First-principles data

Crystal & Symmetry & Method & Result \\
\hline
tetragonal CuInTeO6 & P4_2nm, tetragonal & r2SCAN & hole mass (in the ab plane) 1.9 m_e; hole mass (along c) 2.3 m_e \\
C17H15BrO & C2 & r2SCAN+rVV10 & hole mass (normal to the bc plane) 4.8 m_e; hole mass (along b) 10 m_e; hole mass (along c) 37 m_e \\
CoSiF6 & R-3 & r2SCAN+U & hole mass (in the ab plane) 25 m_e \\
monoclinic BaSb2F8 & C2/m, monoclinic & r2SCAN+rVV10 & hole mass (along b) 1.5 m_e; hole mass (at 7° from c) 3.1 m_e; hole mass (at 7° from the normal to the bc plane) 22 m_e \\
CsNaOsO4 & I-4 & r2SCAN & hole mass (in the ab plane) 22 m_e \\
triclinic C17H12N2O & P-1, triclinic & r2SCAN+rVV10 & hole mass (at 2° from b) 10 m_e; hole mass (at 15° from a) 13 m_e \\
monoclinic La2ScGaO6 & P2_1/c, monoclinic & r2SCAN & hole mass (at 13° from c) 1.1 m_e; hole mass (along b) 1.8 m_e; hole mass (at 13° from the normal to the bc plane) 2.5 m_e \\
hexagonal PbAt2 & P6_3mc, hexagonal & r2SCAN+rVV10 & hole mass (in the ab plane) 0.85 m_e; hole mass (along c) 0.49 m_e \\
Na3Bi2ScSe6 & C2/m & r2SCAN+rVV10 & hole mass (at 3° from a) 0.24 m_e; hole mass (along b) 0.75 m_e; hole mass (at 3° from the normal to the ab plane) 1.5 m_e \\